Task: estimate the r2SCAN meta-GGA result for Cd4HgTe2Se3 (space group Cm).
Answer: formation energy -0.57 eV per atom

Q: What does DFT (PBEsol) give for a (10-10) slab of ZrN (zirconium nitride) (space group P6_3/mmc, #194) (8.2 Å thick film)?
A: The surface energy is 2.37 J/m².

Q: What does DFT (PBEsol) give for W3VGe2Si6 (space group C2/m, #12)?
A: The bulk modulus is 210 GPa.

Task: estimate the DFT (PBEsol) result for the (001) surface of CoPdGeSi (space group P21) (14.1 Å film).
Answer: surface energy 1.07 J/m²

Q: What does PBE+D3(BJ) give for an isolated sheet of BiSbTe2Se (space group R3m, #160) (2-layer-thick film)?
A: The mean distance to the nearest neighbour is 2.979 Å, the height between the outermost atoms is 17.22 Å and the mean spacing of the layers is 9.882 Å.

Q: What does HSE06 hybrid DFT give for GeC (germanium carbide) (space group P3m1, #156)?
A: The calculated widest gap near the Fermi level is 2.676 eV and the calculated gap between filled and empty levels is 2.676 eV.

Task: estimate the r2SCAN meta-GGA result for a neutral In vacancy in Sc2InAlN4 (space group Pmm2) (32-atom cell).
Answer: mean outward shift of the defect site's first shell of neighbours 0.042 Å and largest shift of a host atom 0.079 Å

Q: What does HSE06@PBE give for the (001) surface of MgTa2O6 (space group P42/mnm) (13.8 Å film)?
A: The ionization potential is 8.75 eV.

Task: estimate the PET-OMat-S (machine-learned potential) result for a (11-20) slab of BaSnF6 (barium hexafluorostannate) (space group R-3, #148) (7.6 Å thick film).
Answer: surface energy 0.16 J/m²

Q: What does HSE06 hybrid DFT give for a neutral missing O atom (site 4 of 8) in Ti2ZrHfO8 (space group Pm, #6) (calculated in a cell of 24 atoms)?
A: The calculated widest gap near the Fermi level is 3.725 eV and the calculated gap between filled and empty levels is 0.982 eV.

Q: What does DFT (PBEsol) give for MoSi2-type AlAu2?
A: The density of states within about 0.2 eV of the Fermi level is 0.240 states/eV per atom and the mean Fermi velocity is 11.52 10⁵ m/s.

Task: estimate the PET-OMat-S (machine-learned potential) result for the (010) surface of lautite (CuAsS) (space group Pnma) (5.6 Å film).
Answer: surface energy 0.38 J/m²

Q: What does DFT-LDA give for an isolated sheet of InBiSe3 (space group R3m, #160) (3-layer-thick film)?
A: The calculated smallest direct gap is 0.878 eV.

Task: estimate the PET-OMat-S (machine-learned potential) result for NbHf3C4 (space group R-3m, #166).
Answer: formation energy -0.90 eV per atom

Task: estimate the PBE+D3 result for a (10-10) slab of CdLi (space group R-3m, #166) (6.1 Å thick film).
Answer: work function 3.55 eV

Task: estimate the DFT (PBEsol) result for SnSi2Ge3 (space group P3m1, #156).
Answer: elastic constant C44 39.83 GPa

Task: estimate the PBE+D3(BJ) result for chalcopyrite silver aluminum telluride.
Answer: calculated widest gap near the Fermi level 1.162 eV and calculated gap between filled and empty levels 1.162 eV
Experiment gives AgAlTe2 (I-42d) a band gap of 2.2 eV (chalcopyrite).

Task: estimate the DFT (PBE) result for SnZn2Mg2SiO8 (space group Imm2, #44).
Answer: mean electron effective mass 0.27 electron masses

Task: estimate the DFT (PBEsol) result for Ti substituting for Hf in a sheet of HfPtSe2Te2 (1 in 6) (remark: doubtful).
Answer: density of states within about 0.4 eV of the Fermi level 0.264 states/eV per atom

Task: estimate the SevenNet-l3i5 (machine-learned potential) result for a neutral B vacancy in MnB2 (space group P6/mmm) (24-atom cell, B-rich).
Answer: formation energy -0.03 eV

Q: What does RPBE give for O-site N in O'3-sodium nickel oxide (doped with 25% nitrogen)?
A: The density of states within about 0.4 eV of the Fermi level is 0.268 states/eV per atom, the spin polarisation near the Fermi level is 89.00 %, the net spin moment of the cell is 0.997 μB and the largest spin moment on one atom is 0.765 μB.

Q: What does r2SCAN meta-GGA give for a (11-20) slab of AlGa3P2As2 (space group R3m, #160) (7.9 Å thick film)?
A: The electron affinity is 4.12 eV.

Task: estimate the MEAM (force field) result for a (0001) slab of Ni2Co (space group P-3m1, #164) (18.0 Å thick film).
Answer: surface energy 1.58 J/m²

Q: What does mBJ give for Al5In3P3As2Sb3 (space group Pm)?
A: The hole mass (harmonic mean over directions) is 0.246 m_e.